Computed values

monoclinic PtSeSO8 in #8, +0.8% equibiaxial strain in (010) by HSE06+D3(BJ) → calculated electronic band gap 3.62 eV
BaCaGa4O8 in Imm2, at 10 GPa by HSE06 → calculated electronic band gap 5.16 eV